r2SCAN+rVV10 run on MoOBr3Cl [P1] finished: formation energy = -1.18 eV atom⁻¹
DFT-PBEsol run on MgCdZnO3 [C2/m] finished: formation energy = -1.68 eV atom⁻¹
r2SCAN+D3(BJ) run on ordered In0.5Ga0.5Se0.5Te0.5 [P3m1], 2D slab, 1L finished: formation energy = -0.41 eV atom⁻¹
r2SCAN+D3(BJ) run on ordered In0.2Al0.8As0.2Sb0.4P0.4 [Imm2] (remark: doubtful: it includes the strain energy of another functional's geometry) finished: formation energy = -0.40 eV atom⁻¹
HSE06+D3(BJ) run on NbO2I [Pnma], sheet, 1 layer (remark: doubtful: it includes the strain energy of another functional's geometry) finished: formation energy = -2.16 eV atom⁻¹
SCAN run on Hf5Zr2C7 [I4/mmm] (remark: doubtful: it includes the strain energy of another functional's geometry) finished: formation energy = -1.09 eV atom⁻¹
LAK run on ordered Zn0.5Cd0.5SnO3 [R3] (remark: doubtful: it includes the strain energy of another functional's geometry) finished: formation energy = -1.79 eV atom⁻¹
r2SCAN+SOC run on Zr3IrGa5 [P-62m] (remark: doubtful: it includes the strain energy of another functional's geometry) finished: formation energy = -0.75 eV atom⁻¹
DFT (r2SCAN) run on Sc5Co2 [C2/c] finished: formation energy = -0.17 eV atom⁻¹
r2SCAN+D3(BJ)-ATM run on α-Si3N4 finished: formation energy = -1.33 eV atom⁻¹ [experimental value: formation enthalpy = -828.9 kJ/mol (α)]
rVV10 run on ordered Cr2Mo0.5W0.5S2Se4 [Cm] (remark: doubtful) finished: formation energy = -0.57 eV atom⁻¹
AM05 run on ordered ZnSiP1.5Sb0.5 [C2] (remark: doubtful: it includes the strain energy of another functional's geometry) finished: formation energy = -0.18 eV atom⁻¹